Simulation summary

Task: estimate the HSE06 (relaxed in HSE06) result for H interstitial defect in amorphous InGaZnO4 (mean over samples) (remark: a learned potential made the glass; the activation energy is too high, to judge by measurements).
Answer: long-range migration barrier from the deepest site (charge +1) 1.39 eV